Calculated properties

gas-phase ion-pair formation e⁻ + SiMe(SiH3) → SiMe⁺ + SiH3⁻ + e⁻ by ωB97M-V//ωB97X-D3(BJ) (remark: not checked against measurements) -> reaction threshold energy from thermochemistry at 0 K 7.97 eV